Calculated properties

## cubic Si (No. 227), mode I cleavage on (211)
r²SCAN results
remark: this method missed its lab check; may depend on the slab's thickness; the slab may have begun to change phase, so it may depend on the thickness; leaves out plastic flow and lattice trapping
Griffith K_Ic for the least tough crack-front direction: 0.73 MPa m^0.5
mode I critical stress intensity factor from the Griffith criterion, maximized over crack-front directions: 0.75 MPa m^0.5

## cubic ZrC (zirconium carbide) (No. 225), mode I cleavage on (211)
r²SCAN results
remark: this method missed its lab check; may depend on the slab's thickness; a molecule has left the face, so the crystal has begun to decompose; r2SCAN probably overstates the clean faces' magnetism; leaves out plastic flow and lattice trapping
Griffith K_Ic for the least tough crack-front direction: 1.54 MPa m^0.5
mode I critical stress intensity factor from the Griffith criterion, maximized over crack-front directions: 1.55 MPa m^0.5

## Al (Fm-3m), cleavage on the (310) plane
r²SCAN results
remark: this method missed its lab check; leaves out plastic flow and lattice trapping
Griffith K_Ic for the least tough crack-front direction: 0.53 MPa m^0.5
mode I critical stress intensity factor from the Griffith criterion, maximized over crack-front directions: 0.54 MPa m^0.5

## RuAl (Pm-3m), cleavage on the (211) plane
r²SCAN results
remark: this method missed its lab check; r2SCAN probably overstates the clean faces' magnetism; leaves out plastic flow and lattice trapping
Griffith K_Ic for the least tough crack-front direction: 1.32 MPa m^0.5
mode I critical stress intensity factor from the Griffith criterion, maximized over crack-front directions: 1.34 MPa m^0.5